DFT results

Task: estimate the r²SCAN with a full core hole result for an O atom (of a hydroxyl; neighbours Ga at 1.95 Å (which has 4 O), Ga at 1.99 Å (5 O); H at 0.977 Å; 0.98 Å from the defect) at interstitial H (charge +1; as a hydroxyl; nearest metals Ga at 2.5 Å, Ga at 2.5 Å, Zn at 2.6 Å, Zn at 2.9 Å and Ga at 3.1 Å) in a-GaZnO (Ga:Zn = 5:1) (remark: such values missed their lab check; a learned potential made the glass).
Answer: shift of the onset of the O K-edge absorption (relative to the same atom without the defect) 1.56 eV and shift of the centroid of the O K-edge absorption (relative to the same atom without the defect) 0.90 eV

Q: What does LAK with a full core hole on r²SCAN geometries give for an O atom (neighbours Zn at 1.93 Å (which has 4 O), In at 2.03 Å (4 O), Zn at 2.05 Å (5 O), Zn at 2.08 Å (4 O); 2.42 Å from the defect) at an O vacancy (charge +2; the missing O was bonded to 2 In and 2 Zn; nearest metals In at 2.4 Å, In at 2.7 Å, Zn at 2.7 Å, Zn at 2.7 Å and Zn at 2.7 Å) in a-InZnO (In:Zn = 1:1) (remark: such values missed their lab check; a learned potential made the glass)?
A: The shift of the onset of the O K-edge absorption (relative to the same atom without the defect) is -0.46 eV and the shift of the centroid of the O K-edge absorption (relative to the same atom without the defect) is -0.34 eV.

Task: estimate the LAK with a full core hole on r²SCAN geometries result for an O atom (of a hydroxyl; neighbours Ga at 1.85 Å (which has 4 O), In at 2.15 Å (6 O); H at 0.974 Å; 0.97 Å from the defect) at interstitial H (charge +1; as a hydroxyl; nearest metals Ga at 2.4 Å, In at 2.6 Å, In at 2.7 Å, In at 3.0 Å and Ga at 3.1 Å) in a-InGaO (In:Ga = 1:2) (remark: such values missed their lab check; a learned potential made the glass).
Answer: shift of the onset of the O K-edge absorption (relative to the same atom without the defect) 2.23 eV and shift of the centroid of the O K-edge absorption (relative to the same atom without the defect) 1.17 eV

Q: What does r²SCAN with a full core hole give for an O atom (neighbours Ga at 1.89 Å (which has 4 O), Ga at 1.91 Å (4 O), Ga at 1.98 Å (4 O); 1.68 Å from the defect) at an O vacancy (charge +2; the missing O was bonded to 1 In and 2 Ga; nearest metals Ga at 1.6 Å, Ga at 2.1 Å, In at 2.3 Å, In at 3.3 Å and Zn at 3.6 Å) in melt-quenched amorphous InGaZnO₄ (quench rate 270 K/ps) (remark: such values missed their lab check; a learned potential made the glass; includes a lasting rearrangement of the glass)?
A: The shift of the onset of the O K-edge absorption (relative to the same atom without the defect) is 0.10 eV and the shift of the centroid of the O K-edge absorption (relative to the same atom without the defect) is -0.43 eV.

Task: estimate the LAK with a full core hole on r²SCAN geometries result for an O atom (neighbours Ga at 1.86 Å (which has 4 O), Ga at 1.87 Å (5 O), In at 2.05 Å (5 O); 3.35 Å from the defect) at an O vacancy (charge 0; the missing O was bonded to 1 In and 2 Ga; nearest metals Ga at 1.3 Å, Ga at 1.4 Å, In at 2.6 Å, Ga at 3.3 Å and In at 3.7 Å) in a-InGaO (In:Ga = 1:5) (remark: such values missed their lab check; a learned potential made the glass).
Answer: shift of the onset of the O K-edge absorption (relative to the same atom without the defect) -0.13 eV and shift of the centroid of the O K-edge absorption (relative to the same atom without the defect) 0.45 eV

Q: What does r²SCAN with half a core hole give for an O atom (neighbours Ga at 1.88 Å (which has 4 O), Zn at 1.94 Å (4 O), Zn at 2.05 Å (4 O), Zn at 2.27 Å (4 O); 2.79 Å from the defect) at an O vacancy (charge +2; the missing O was bonded to 4 Zn; nearest metals Zn at 2.1 Å, Zn at 2.6 Å, Zn at 2.7 Å, Zn at 2.8 Å and Zn at 3.4 Å) in a-GaZnO (Ga:Zn = 1:5) (remark: such values missed their lab check; a learned potential made the glass)?
A: The shift of the onset of the O K-edge absorption (relative to the same atom without the defect) is -0.24 eV and the shift of the centroid of the O K-edge absorption (relative to the same atom without the defect) is 0.12 eV.

Task: estimate the LAK with a full core hole on r²SCAN geometries result for an O atom (neighbours Ga at 1.81 Å (which has 4 O), Zn at 1.89 Å (4 O), Ga at 1.90 Å (3 O); 2.96 Å from the defect) at an O vacancy (charge 0; the missing O was bonded to 1 Ga and 2 Zn; nearest metals Ga at 1.5 Å, Zn at 1.8 Å, Zn at 2.1 Å, Ga at 2.8 Å and Ga at 3.3 Å) in a-GaZnO (Ga:Zn = 1:1) (remark: such values missed their lab check; a learned potential made the glass).
Answer: shift of the onset of the O K-edge absorption (relative to the same atom without the defect) -0.74 eV and shift of the centroid of the O K-edge absorption (relative to the same atom without the defect) -0.03 eV